DFT results

We ran r2SCAN meta-GGA on a (10$\bar{1}$2)-oriented Sc$_3$SiB$_4$ surface in P$\bar{6}$m2, hexagonal and found that its surface energy per unit area is 1.92 J/m².
We ran r2SCAN meta-GGA on the (210) surface of CrCoSi in Pnma and found that its surface energy per unit area is 2.31 J/m².
We ran DFT (PBEsol) on a (10$\bar{2}$)-oriented ZrTaCo$_2$ surface in P2$_1$/m, monoclinic (no spin) and found that its surface energy per unit area is 2.26 J/m².
We ran r2SCAN meta-GGA on a (0001)-oriented Ba$_3$Ir$_2$O$_9$ surface in R$\bar{3}$m, rhombohedral and found that its surface energy per unit area is 0.44 J/m².
We ran r²SCAN+rVV10 on a (100)-oriented NbMn$_2$ surface in I4/mmm, tetragonal and found that its surface energy per unit area is 2.37 J/m².
When a (10$\bar{1}$2)-oriented Mn$_3$Ti$_2$TcO$_9$ surface in P3c1, trigonal is calculated with r²SCAN+U (remark: may be polar), the surface energy per unit area is 1.57 J/m².
When the (170) surface of InGaGe2Te in C2221 is calculated with r²SCAN+rVV10, the surface energy per unit area is 0.76 J/m².
We ran r²SCAN+rVV10 on a (001)-oriented K$_5$NaHg$_3$PbSn$_2$ surface in Ama2, orthorhombic and found that its surface energy per unit area is 0.29 J/m².